{"formula": "Bi2Sr3O4Te2", "sg": "R-3m, rhombohedral", "xc": "HSE06+D3(BJ)", "bulk modulus K [GPa]": 64}
{"formula": "TiCu2Zn", "sg": "F-43m", "xc": "PBEsol", "bulk modulus K [GPa]": 147}
{"formula": "Mg4InGaAs2N8", "sg": "Pm", "xc": "PBEsol", "bulk modulus K [GPa]": 143}
{"formula": "GaIn3", "sg": "Pm-3m, cubic", "xc": "PET-OMAD-S (machine-learned potential)", "bulk modulus K [GPa]": 46}
{"formula": "KICl2", "sg": "R-3m, rhombohedral", "xc": "PBEsol", "bulk modulus K [GPa]": 11}
{"formula": "TiRhPdCu", "sg": "Pmmm", "xc": "PET-OMat-S (machine-learned potential)", "bulk modulus K [GPa]": 183}
{"formula": "Zr2TiSe3S3", "sg": "P1, triclinic", "xc": "MACE-MPA-0+D3(BJ) (machine-learned potential)", "bulk modulus K [GPa]": 38}
{"formula": "Cu2RhTa", "sg": "I-4m2, tetragonal", "xc": "MACE-MPA-0 (machine-learned potential)", "bulk modulus K [GPa]": 206}